Simulation summary

HSE06 on r2SCAN+rVV10 geometries gives HfO2 (Pca2₁) doped with Ti at 6.25% of the cation sublattice ((111) film, -3% biaxial strain, Hf30Ti2O64 SQS cell, homogeneous polarization switching via Pbcm with O crossing the cation planes) a computed E_gap (at the transition state) of 4.79 eV.
HSE06 on r2SCAN+rVV10 geometries predicts that P21/c Hf0.5Zr0.5O2 (epitaxially strained to the (101) plane of the polar phase at +3% biaxial strain, in its own lowest-energy orientation, single Hf16Zr16O64 SQS) (remark: not checked against measurements) has a computed E_gap of 5.80 eV.
one-shot HSE06 on r2SCAN+rVV10 orbitals and geometries predicts that a free-standing (110) slab of polar orthorhombic (Pca21) HfO2 with 8 cation layers (c-axis polarization, NH-for-O substitution on both sides of the slab (1 per side, cell area 36 Å²)) (remark: this method missed its lab check; sensitive to the arrangement of H; the k-mesh can miss a band edge) has an ionization energy (IE) from the bulk VBM to the mean vacuum level of the two faces of 6.91 eV.
r2SCAN gives a Ga atom (neighbours O at 1.85, 1.90, 2.03 and 2.18 Å; H at 1.55 Å; nearest metal In at 2.87 Å; 1.55 Å from the defect) at interstitial H (charge -1; as H on metal; nearest metals Ga at 1.6 Å, In at 2.6 Å, Zn at 2.7 Å, In at 3.4 Å and Ga at 3.6 Å) in a-InGaZnO4 at a low density of 4.75 g/cm³ (remark: not checked against measurements; a learned potential made the glass; usually not the lowest form at this charge; without the cell's charged background, about 0.2 eV higher per unit of positive charge; with the core hole its sign may differ) a ΔEB(Ga 1s, initial state) with respect to the pristine-film Ga average of 0.15 eV and a change in the atom's initial-state Ga 1s binding energy on introducing the defect of -0.12 eV.
r2SCAN predicts that an O atom (bonded to 1 In, 1 Ga and 1 Zn; 3.40 Å from the defect) at an O vacancy holding one H (charge +1; as H on metal; the missing O was bonded to 2 In, 1 Ga and 1 Zn; nearest metals Ga at 1.7 Å, In at 2.1 Å, In at 2.6 Å, Zn at 2.6 Å and Ga at 3.7 Å) in amorphous In-Ga-Zn oxide (In:Ga:Zn = 1:3:2) (remark: such values missed their lab check; a learned potential made the glass) has a NQCC C_Q for ¹⁷O of 4.96 MHz and a quadrupolar asymmetry of 0.33.
HSE06 ΔSCF on r2SCAN+rVV10 geometries gives a surface Si atom (bonded to 4 O; 3.3 Å below the surface's top heavy atom; one of 4 alike) of α-cristobalite SiO2(101) with 4.9 OCH3 per nm² (remark: its lab check passed, but had no case like this) a binding energy Eb of the silicon 2p3/2 level with respect to the vacuum level on a scale anchored to one measured peak of 107.63 eV.
LC-ωPBE-D3(BJ)/SMD//B3LYP-D4 gives Si–O bond scission in Si(OH)3-OSiH3, a molecular model of SiO2, via acidic hydrolysis with H3O⁺ in water (1 further explicit water, etchant at 1 mol/L, associative path) (remark: this method missed its lab check; in ωB97M-V/SMD it lies below a neighboring minimum, so is no barrier from that side; with so few waters the separated reactants lie too high, so the etchant seems too reactive) a ΔG‡(TS1) vs. separated reactants (Si–O formation + H transfer, 25 °C) of 73.3 kJ mol⁻¹ and a ΔG(separated reactants → TS2) for Si–O bond cleavage with transfer of hydrogen at 25 °C of 78.2 kJ mol⁻¹.
ωB97M-V//ωB97X-D3(BJ) predicts that the gas-phase ion-pair formation e⁻ + ZrCl4(NHMe2) → ZrCl3(NHMe2)⁺ + Cl⁻ + e⁻ (remark: not checked against measurements) has a thermochemical threshold at 0 K of 7.09 eV.
r2SCAN on r2SCAN+rVV10 geometries predicts that an N atom (in C5H16NSi2; bonded to H and 2 Si, and to W of the surface) of reacted SiMe3(NHSiMe3) (split into C5H16NSi2 (on W) and CH3 (on W)) on clean W(110) (coverage 0.88 × 10¹⁴ cm⁻²) (remark: other products may be lower) has a Bader atomic charge q(N) in the electronic ground state of -1.90 e, a Bader atomic charge q(N) in the core-hole final state, hole charge counted of -1.59 e and an extra electrons in the adsorbate's Bader volumes with the core hole relative to the ground state (overestimate of charge transfer) of 0.60.
transition-state theory on optB88-vdW//r2SCAN+rVV10 predicts that the reaction N-H* + MoOCl4 → N-MoCl4(OH)* on AlN(0001), with NH2 on three in four of the top Al atoms and NH3 on the rest (1.00 nm² cell, gas at 10 Pa) (remark: r2SCAN+rVV10 missed its lab check on sticking probabilities; an electron probably moves on adsorption; other bonds change too; the adsorbed molecule is an ion; the polar slab has an unscreened field; with estimated vibrations) has a log k (base 10, k in s⁻¹) for the surface reaction from the adsorbed state at 250 °C of 0.0.
PBEsol on r2SCAN+rVV10 geometries predicts that rutile-type TiO2 ((100) film strained 25% of the way to the lattice of WO2, space group Pnnm, the ideal rutile cell's axes) (remark: this method missed its lab check) has an optical relative permittivity parallel to a of 7.19, an ε∞ (E ∥ b) of 7.33 and an electronic (ion-clamped) permittivity along c of 8.84.
LAK on r2SCAN geometries gives a Ga atom (neighbours O at 1.80, 1.83, 1.88 and 1.90 Å; nearest metal Zn at 3.11 Å; 4.53 Å from the defect) at an O vacancy (charge +1; the missing O was bonded to 1 Ga and 3 Zn; nearest metals Zn at 1.7 Å, Zn at 2.0 Å, Zn at 2.6 Å, Ga at 2.7 Å and Ga at 3.4 Å) in amorphous In-Ga-Zn oxide (In:Ga:Zn = 1:3:6) (remark: not checked against measurements; a learned potential made the glass; the isotropic part lacks core polarization; this form is never the stable one in HSE06) an isotropic ⁶⁹Ga hyperfine interaction A_iso of 32.0 MHz, a smallest-magnitude principal value of the ⁶⁹Ga hyperfine tensor of 29.6 MHz, a ⁶⁹Ga hyperfine coupling Ayy (intermediate-magnitude principal value) of 29.8 MHz and a largest-magnitude principal component of the gallium-69 hyperfine interaction of 36.5 MHz.
r2SCAN predicts that the (101) surface of TiSi2 (Fddd) (C54 structure, axes b < a < c, 17.8 Å slab, relaxed in the 1×1 cell, cut between atomic planes 1.03 Å apart, with Si outermost on both sides, for the outermost Si atom) has an out-of-plane displacement Δz from the bulk site (positive outward) of 0.30 angstrom, a displacement parallel to the surface from the ideal bulk site of 1.16 angstrom, a QTAIM atomic charge of -0.34 e and a minimum Si-Si distance of 2.329 angstrom.
a collision-limit estimate on r2SCAN-D4//PBE0-D3(BJ) gives the gas-phase reaction WO2F2 → WO2F + F (remark: not checked against measurements) a log10(k∞,max/s⁻¹) at 200 °C of -47.5, a log10(k∞,max/s⁻¹) at 300 °C of -36.1 and a log10(k∞,max/s⁻¹) at 400 °C of -28.1.
r2SCAN+rVV10 predicts that initially bare Si(100), with buckled dimers (p(2×2)), after adsorbing 6.8 HF per nm² (1.18 nm² cell) (remark: a rebuilt layer, which a real surface needn't reach; from a provisional projection) has a mean ICOHP per F-Si bond, added F with 1 Si neighbors of -8.62 eV and a ⟨ICOBI⟩(F–Si), added F, CN_Si = 1 of 0.68.
r2SCAN gives a Zn atom (bonded to 5 O; 2.99 Å from the defect) at interstitial H (charge -1; as a hydroxyl; nearest metals Zn at 2.5 Å, In at 2.5 Å, Zn at 2.6 Å, Zn at 2.6 Å and In at 2.7 Å) in amorphous oxide with a metal composition of In:Ga:Zn = 1:1:4 (remark: not checked against measurements; a learned potential made the glass; it may ionize in a larger cell; metals trap two of the electrons, and in HSE06 such forms are almost never as stable as charge +1; includes a lasting rearrangement of the glass; without the cell's charged background, about 0.2 eV higher per unit of positive charge; with the core hole its sign may differ) a ΔEB(Zn 1s, initial state) with respect to the pristine-film Zn average of 0.03 eV and a change in the atom's initial-state Zn 1s binding energy on introducing the defect of 0.15 eV.